Task: estimate the optB88-vdW result for the (100) surface of tetragonal Y2PdGe2 (space group P4/mbm, No. 127) (10.1 Å thin film).
Answer: work function 3.5 eV

Q: What does r²SCAN+rVV10 give for the (010) surface of orthorhombic ZrCoGe (space group Pnma, No. 62) (5.8 Å thin film)?
A: The work function is 4.3 eV.

Task: estimate the r2SCAN result for a film, in (110) orientation, of TaCuZn2 (thickness ≈ 8 Å, Au substituted for the outermost Cu).
Answer: work function 4.5 eV

Q: What does HSE06 give for the (110) surface of tetragonal Ir5InGa4 (space group P4/mmm, No. 123) (6.3 Å thin film)?
A: The work function is 4.9 eV.

Q: What does HSE06 give for a film, in (101) orientation, of YNi2Cu4 (thickness: approx. 8 Å, indexing: ordered cell, substitution: Au for outermost Cu) (remark: doubtful)?
A: The work function is 4.8 eV.

Q: What does r2SCAN give for the (001) surface of MnP-type iron arsenide (space group Pnma, No. 62) (11.8 Å thin film) (remark: not the ground state; doubtful)?
A: The work function is 4.9 eV.

Q: What does LDA give for the (11-20) surface of trigonal Zr3TiAs4 (space group P3m1, No. 156) (3.7 Å thin film)?
A: The work function is 4.8 eV.

Q: What does HSE06 give for the (110) surface of monoclinic La8AgCu2 (space group C2/m, No. 12) (14.9 Å thin film)?
A: The work function is 2.7 eV.

Q: What does vdW-DF-cx give for a film, in (10-10) orientation, of Sr2Ag6Sn (thickness: approx. 10 Å, indexing: ordered cell, substitution: Li for outermost Ag)?
A: The work function is 1.8 eV.

Q: What does LDA give for the (11-20) surface of rhombohedral Fe2CoNi (space group R3m, No. 160) (3.7 Å thin film)?
A: The work function is 4.1 eV.

Task: estimate the PBEsol result for the (010) surface of monoclinic YZrSe3 (space group P21/m, No. 11) (5.7 Å thin film).
Answer: work function 4.3 eV

Task: estimate the HSE06 result for the (0001) surface of hexagonal La3Co3Bi (space group P63/m, No. 176) (8.5 Å thin film) (remark: doubtful).
Answer: work function 2.7 eV

Q: What does HSE06 give for the (010) surface of orthorhombic W7Ag (space group Cmmm, No. 65) (4.4 Å thin film)?
A: The work function is 4.6 eV.

Q: What does TASK give for the (10-10) surface of hexagonal Zr3Rh2PdAl3 (space group P-62m, No. 189) (6.2 Å thin film)?
A: The work function is 3.3 eV.

Q: What does HSEsol give for the (10-11) surface of Ti2Ta (space group P6/mmm) (9.1 Å film) (remark: doubtful: a label or description may not fit the structure that was computed)?
A: The work function is 4.6 eV.

Q: What does PBEsol give for the (110) surface of tetragonal Au4Ag5 (space group I4/mmm, No. 139) (18.3 Å thin film)?
A: The work function is 4.8 eV.